Calculations on WMo<sub>6</sub> (11-20) (space group #148) (17.6 Å film) with PBEsol yield a density of states within about 0.2 eV of the Fermi level of 0.680 states/eV per atom.

With PBE+D3(BJ), we obtain for an As dopant on a Se site (next to 6 Sb) in BiSb<sub>3</sub>Se<sub>3</sub>Te<sub>3</sub> (space group #8) (1 in 9) a substitution energy of 1.03 eV.

Calculations on ordered In<sub>0.4</sub>Al<sub>0.4</sub>Ga<sub>0.2</sub>As<sub>0.8</sub>Sb<sub>0.2</sub> (space group #8) with PET-OMAD-S (machine-learned potential) yield a shear modulus (Hill average) of 28.66 GPa, a Young's modulus (Hill average) of 73.59 GPa, a highest zone-centre vibration of the computed cell of 341.1 cm⁻¹, an energy of mixing from In2Ga3As4Sb and In2Al3As4Sb in the Cm structure of 7.198 meV/atom, a Poisson's ratio (Hill average) of 0.284 and a Vickers hardness (empirical estimate) of 4.328 GPa.

Calculations on a (110)-cut slab of AlAs (about 12 Å thick) with PBE0@PBE yield an ionization potential of 6.10 eV.

With PBE+D3, we obtain for a neutral Si vacancy (site 1 of 2) in GeSi5N8 (space group I-4) (28-atom cell, from the pure elements) (remark: doubtful: it includes the strain energy of another functional's geometry) a defect formation energy of 9.99 eV.

Calculations on a two-dimensional structure of SnO (space group #57) (2 layers) with vdW-DF-cx yield a cleavage energy of 0.49 J/m².

With r2SCAN+rVV10, we obtain for a two-dimensional structure of GeBi<sub>2</sub>Te<sub>4</sub> (space group #166) (2 layers) an electron affinity of 4.18 eV.

With r2SCAN, we obtain for a two-dimensional structure of ordered W<sub>0.5</sub>Mo<sub>0.5</sub>Te<sub>2</sub> (space group #8) (1 layer) a calculated smallest direct gap of 1.166 eV.

As measured, Fe (δ, Im-3m) has a mean surface energy of 2.08 J/m² (solid at melting point). Calculations on α-Fe (111) (7.2 Å film) with PET-OMat-S (machine-learned potential) yield a surface energy of 2.77 J/m².

Calculations on ordered YSc<sub>0.5</sub>Ga<sub>0.5</sub>N<sub>2</sub> (space group #160) with PBEsol yield a lattice constant a of 3.287 Å and a lattice constant c of 31.43 Å.

Calculations on ordered Hf<sub>0.5</sub>Ti<sub>0.5</sub>Nb<sub>2</sub>MnP<sub>2</sub> (space group #6) with r2SCAN+rVV10 (remark: doubtful: it includes the strain energy of another functional's geometry) yield an energy of mixing from HfNb2MnP2 and TiNb2MnP2 in the Pmn21 structure of 1.995 meV/atom.

Calculations on ordered Mg<sub>0.4</sub>Zn<sub>0.6</sub>S (11-20) (space group #160) (7.7 Å film) with PBE+D3(BJ) yield an electron affinity of 3.30 eV.

Calculations on the (10-10) surface of LiC6 (space group P6/mmm) (7.5 Å film) with PBEsol yield a mean distance to the nearest neighbour of 1.485 Å, a distance between the film's outermost nuclei of 6.101 Å and a shortest distance between two atoms of 1.292 Å.

As measured, PtO (phase not stated) has a band gap of 1.3 eV (anodic passive film on the metal). With HSE06, we obtain for PtO (space group P42/mmc) a calculated band gap of 1.00 eV.

With vdW-DF2, we obtain for ordered MnS<sub>0.5</sub>Se<sub>0.5</sub> (11-20) (space group #156) (4.0 Å film) (remark: not the ground state) an ionization potential of 4.96 eV.

Calculations on ordered RuCl1.5Br1.5 (space group Pm) with PBE (remark: doubtful) yield a density of states within about 0.4 eV of the Fermi level of 0.584 states/eV per atom.